gaseous ZnEt(OiPr), name: ethyl(isopropoxo)zinc
functional: r2SCAN-D4//ωB97X-D3(BJ)
remark: not checked against measurements; the ion is at best metastable
adiabatic electron affinity EA_ad: 0.00 eV
VDE (anion): 0.92 eV

gaseous Sn(acac), name: (acetylacetonato)tin
functional: CCSD(T)//ωB97X-D3(BJ)
remark: not checked against measurements; a ground state's spin is unsure
adiabatic electron affinity EA_ad: 0.53 eV
VDE (anion): 0.84 eV

gaseous CoO, name: cobalt monoxide
functional: PBE0-D3(BJ)//ωB97X-D3(BJ)
remark: not checked against measurements; a ground state's spin is unsure
adiabatic electron affinity EA_ad: 1.56 eV

gaseous Rh(acac)(cod), name: (acetylacetonato)(1,5-cyclooctadiene)rhodium
functional: B2GP-PLYP-D3(BJ)//ωB97X-D3(BJ)
remark: not checked against measurements; the ion is at best metastable
adiabatic electron affinity EA_ad: -0.04 eV
VDE (anion): 0.77 eV